GaFe$_4$Mn (P$\bar{1}$), (12$\bar{2}$)-oriented surface by DFT (r2SCAN) -> surface energy σ 2.04 J/m²
Tl4SeI2 (Cmce), (130) surface by r²SCAN+rVV10 (remark: perhaps lowered by a distortion) -> surface energy σ 0.16 J/m²
CuZr$_2$GeSi$_3$ (Cmcm), (021)-oriented surface by DFT (r2SCAN) -> surface energy σ 1.74 J/m²
Ti$_3$MnSe$_6$ (R$\bar{3}$), (2$\bar{1}$$\bar{1}$3)-oriented surface by DFT (r2SCAN) -> surface energy σ 0.38 J/m²
ZrHf$_2$O (Cc), (110)-oriented surface by DFT (r2SCAN) -> surface energy σ 2.09 J/m²
NiErGeSi$_2$ (Cmmm), (131)-oriented surface, non-spin-polarized by DFT (r2SCAN) -> surface energy σ 1.27 J/m²
B10F12 (I41/a), (116) surface by r²SCAN+rVV10 -> surface energy σ 0.17 J/m²
BeNa$_3$H$_5$ (I4/mcm), (110)-oriented surface by DFT (r2SCAN) -> surface energy σ 0.41 J/m²